PBE gives CdMgTe2 [P3m1] a calculated direct gap Eg,dir of 1.244 eV.

PBE+D3 gives a (010)-oriented film of Si₂N₂O (about 8 Å thick, with antimony in place of the outermost nitrogen) a calculated Eg of 1.36 eV.

PBEsol predicts that a neutral vacancy on the carbon sublattice in Si₅C₃ [No. 215] (32-site supercell, μ_C at the C-rich limit) has an E_form of -0.69 eV.

LDA gives Mg2ZnCd3O6 [Cm] a volume per atom of 13.5 Å3/atom.

HSEsol gives the (110) surface of tetragonal SiS2 [I-42d] (9.7 Å film) a valence band maximum below the vacuum level of 7.48 eV.

PBE gives fluorine substituting for nitrogen in Zr₄C₃N [No. 166] (1 of 4 replaced) an electronic DOS in a window of about ±0.4 eV centered on the Fermi energy of 0.238 states/eV per atom.

PBE predicts that the (11-20) surface of InAlBi2 [R-3m] (8.5 Å film) has a surface energy of 0.34 J/m².

PBEsol predicts that V₂InMnO₈ [No. 12] (remark: doubtful: it includes the strain energy of another functional's geometry) has a ΔHf of -2.09 eV per atom.

PBE+D3(BJ) predicts that tantalum substituting for niobium in WNbS₂Se₂ [No. 187] (1 of 4 replaced) has an electronic DOS in a window of about ±0.4 eV centered on the Fermi energy of 0.386 states/eV per atom.

r2SCAN+rVV10 gives a (10-10) film of Sc2AlN3 (about 8 Å thick ({211} on the underlying cubic axes), with Y for the outermost Sc) an E_vac − E_CBM of 2.52 eV.

HSEsol gives magnesium substituting for gallium (next to 1 As and 3 Sb) in AlGa₂As₂Sb [No. 156] (1 of 8 replaced) (remark: doubtful: the k-mesh, or the interpolation on it, may be too coarse) a net spin magnetisation per cell of 0.000 μ_B and a maximum local spin moment of 0.000 μ_B.

PBE gives GaB₅N₅P [No. 156] a unit cell dimension a of 2.780 Å and a length of lattice vector c of 13.97 Å.

PBE+D3(BJ) predicts that Bi₂Te₃ [No. 166] has a unit cell dimension a of 4.386 Å, a length of lattice vector c of 30.27 Å, a mass density of 7.909 g/cc, a mean nearest-neighbor separation of 3.104 Å and an average spacing between adjacent layers of 10.09 Å. As measured, Bi2Te3 (R-3m) has a = 4.395, c = 30.44 Å (tellurobismutite) and a density of 7.73 g/cm³ (tetradymite).

r2SCAN gives a neutral vacancy on the aluminum sublattice (site 4 of 7) in Al₇P₂As₅ [No. 160] (56-site supercell) a mean radial displacement of the defect's first coordination shell (positive outward) of 0.010 Å and a maximum atomic displacement in the host lattice of 0.078 Å.

r2SCAN predicts that the (11-20) surface of Cd2HgSeTe2 [P3m1] (9.0 Å film) has a valence band maximum below the vacuum level of 5.54 eV.

PBEsol predicts that the (010) surface of AgSe [C2/c] (4.1 Å film) has a density of states at the Fermi level of 1.343 states/eV per atom.

PBEsol predicts that B₆N₃AsP₂ [No. 157] (remark: doubtful) has an effective mass of electrons of 0.48 mₑ.

MACE-MPA-0 (machine-learned potential) predicts that the (101) facet of Co₂B [No. 140] (8.1 Å thick film) has a surface energy of 2.72 J/m².

PBE predicts that the (111) facet of L12 MgAg₃ [No. 221] (4.8 Å thick film) (remark: doubtful: the k-mesh, or the interpolation on it, may be too coarse) has an electronic DOS in a window of about ±0.2 eV centered on the Fermi energy of 0.361 states/eV per atom.

PBE predicts that the (001) facet of pyrite-type MgF₂ (5.0 Å thick film) has an E_vac − E_CBM of 2.61 eV.

LDA predicts that a sheet of Al3In2GaTe2Se4 (remark: doubtful) has an E_vac − E_CBM of 4.07 eV.

PBEsol gives MnNaO₂ [No. 2] a unit cell dimension a of 2.831 Å, a lattice parameter b of 3.177 Å and a length of lattice vector c of 5.512 Å.

Stillinger-Weber (force field) predicts that CdZn₃Te₄ [No. 215] has a volume per atom of 29.7 Å3/atom.

LDA gives the (10-10) surface of IrPt [R-3m] (4.0 Å film) a surface energy of 2.52 J/m².

MACE-MPA-0 (machine-learned potential) predicts that Sn5PbS4Se2 [Amm2] has a ΔHf of -0.43 eV per atom.

PBE predicts that the (11-20) surface of TaMoN2 [P3m1] (9.2 Å film) has an electronic DOS in a window of about ±0.2 eV centered on the Fermi energy of 0.373 states/eV per atom.

PBE predicts that Co substituting for Pt in B19 TiPt [Pmma] (1 in 16) has an electronic DOS in a window of about ±0.4 eV centered on the Fermi energy of 1.042 states/eV per atom.

PBEsol predicts that the (100) facet of Zn₆K₂O₇ [No. 136] (10.8 Å thick film) has a surface energy of 0.67 J/m².

LDA predicts that a nanosheet of GeS₂ [No. 137] (layer number N = 1) (remark: doubtful: it includes the strain energy of another functional's geometry) has a ΔHf of -0.32 eV per atom.

LDA predicts that the (010) facet of PdPtGeSi [No. 11] (5.4 Å thick film) has an electronic DOS in a window of about ±0.2 eV centered on the Fermi energy of 0.452 states/eV per atom.

optB88-vdW gives TiHfCN [Pm] an electronic DOS in a window of about ±0.4 eV centered on the Fermi energy of 0.308 states/eV per atom.

HSE06@PBE gives Au₃Rb₂KSb₂ [No. 166] a calculated Eg of 1.53 eV.